Simulation summary

According to PBE, Cu substituting for Zn in Mg2ZnS3 [Immm] (1 in 5) has an energy of substitution of 1.40 eV.